Calculated properties

Task: estimate the PBEsol+U result for Sr3PbO4 (space group Pm-3m).
Answer: compression modulus 97 GPa

Task: estimate the PET-MAD-S 1.6 (machine-learned potential) result for rhombohedral In2ZnLi (space group R-3m, rhombohedral).
Answer: compression modulus 41 GPa